Computed values

- Al2AsP in P-4m2, interstitial N: the study of a defect (r2SCAN, against HSE06's band edges) defect's formation energy in mid-gap, under the growth that favours it 3.21 eV, interstitial's formation energy in mid-gap, from its element 1.20 eV
- ilmenite-type TiZnO<sub>3</sub>: r2SCAN+rVV10 (on a learned potential's structures, which DFT didn't relax again where its forces were small, with any size correction from that potential's own relaxations) migration barrier for O by vacancies in all three directions 1.42 eV
- BiPbPt in P2/m: r2SCAN bulk modulus 75 GPa
- TaAgCa<sub>2</sub>O<sub>6</sub> in P2<sub>1</sub>/m: a learned potential, harmonic, on a structure that the potential relaxed and DFT didn't lowest optical phonon at Γ (negative if imaginary) by a learned potential 83 cm⁻¹, highest phonon at Γ without the LO shift by a learned potential 881 cm⁻¹, lowest phonon among the waves that double the cell (negative if imaginary) by a learned potential 37 cm⁻¹, most imaginary phonon (negative, or 0 if there is none) by a learned potential 0 cm⁻¹, top of the phonon spectrum by a learned potential 881 cm⁻¹, mean phonon frequency by a learned potential 340 cm⁻¹
- MnSr<sub>2</sub>Ge<sub>2</sub>OS<sub>6</sub> in P-42<sub>1</sub>m: r2SCAN energy of formation -1.47 eV/atom
- TiGa<sub>4</sub>Mg<sub>8</sub>O<sub>16</sub> in P-1: r2SCAN energy of formation -2.64 eV/atom
- VNb<sub>8</sub>Ca<sub>7</sub>F<sub>48</sub> in P-1: r2SCAN shear modulus 12 GPa, Young's modulus 22 GPa
- Zn3N2 in Ia-3: r2SCAN+rVV10 density 6.55 g/cm³, energy above competing phases -50 meV/atom, cohesive energy 3.00 eV/atom; vs lab value: density 6.22 g/cm³ (cubic D5_3 type)
- Ta<sub>3</sub>HfC<sub>4</sub> in Pm-3m: r2SCAN volume 11.4 Å³/atom
- Ga<sub>4</sub>NiLu in Cmcm, (112) surface plane: RPBE adsorption energy of whole CO2 in RPBE -0.39 eV
- NbRaO<sub>2</sub>N in P4/mmm, (201) surface plane: HSE06, as a correction to r2SCAN+rVV10 (remark: about 0.8 eV more on a face of like energy) ionisation energy by HSE06 4.48 eV, electron affinity by HSE06 at the most stable face 3.46 eV
- cubic CeBaO<sub>3</sub>, (100) surface plane: r2SCAN+rVV10 surface energy 0.93 J/m2
- Al<sub>2</sub>Zr<sub>3</sub> in P4<sub>2</sub>/mnm: r2SCAN+rVV10 (remark: the magnetic order is undecided) net moment 0.05 μB/atom
- ZnLa<sub>2</sub>O<sub>4</sub> in Pnma: r2SCANh volume 17.2 Å³/atom
- MoO(PO4) in Cc: r2SCAN+U bulk modulus 65 GPa
- Nb<sub>3</sub>Se<sub>2</sub> in I4/mmm: r2SCAN+rVV10 energy of formation -0.72 eV/atom